Crystal; Space group; Functional; Result
KHoS2; R-3m; r2SCAN meta-GGA; "S rms vibrational amplitude per axis at 0 K 5.1 pm; S rms vibrational amplitude per axis at 300 K 9.1 pm; K rms vibrational amplitude per axis at 0 K 5.9 pm; K rms vibrational amplitude per axis at 300 K 11.8 pm; Ho rms vibrational amplitude per axis at 0 K 3.4 pm; Ho rms vibrational amplitude per axis at 300 K 8.6 pm"
HfSe3; P21/m, no. 11; r2SCAN meta-GGA; "Se rms vibrational amplitude per axis at 0 K 4.3 pm; Se rms vibrational amplitude per axis at 300 K 10.2 pm; Hf rms vibrational amplitude per axis at 0 K 3.2 pm; Hf rms vibrational amplitude per axis at 300 K 8.4 pm"